Calculated properties

amorphous Si$_3$N$_4$ surface with 4.3 NH$_2$ nm⁻² and 4.3 NH nm⁻², reaction N-H* + MoCl5 → N-MoCl4* + HCl at a full inhibitor layer of hexafluoroacetylacetone (enol) (bound by Hhfac + NH2* → C5HO2F6* + NH3; 1.7 per nm²), less one molecule per cell,, 1.16 nm² periodic slab model; r²SCAN+rVV10 (remark: one patch of a glass that a learned potential made; the slab has a lower form); Mo–N distance between the reacting atoms in the transition state 2.02 Å; N–H distance between the reacting atoms in the transition state 1.50 Å; Mo–Cl distance between the reacting atoms in the transition state 3.31 Å; H–Cl distance between the reacting atoms in the transition state 1.43 Å
OH-terminated amorphous Al$_2$O$_3$ (7.2 OH nm⁻²), reaction [C4H12NSi]* + Mo(MeCp)(CO)2(NO) → [C4H12NSi]Mo(MeCp)(CO)(NO)* + CO (Mo(MeCp)(CO)2(NO) = dicarbonyl(methylcyclopentadienyl)(nitrosyl)molybdenum) at a full inhibitor layer of bis(dimethylamino)dimethylsilane (bound by SiMe2(NMe2)2 + H* → SiC4H12N* + C2H7N; 1.8 per nm²), 1.11 nm² periodic slab model; r²SCAN+rVV10 (remark: an unconfirmed saddle; one patch of a glass that a learned potential made; the slab has a lower form); Mo–N distance between the reacting atoms in the transition state 2.65 Å; Mo–C distance between the reacting atoms in the transition state 2.46 Å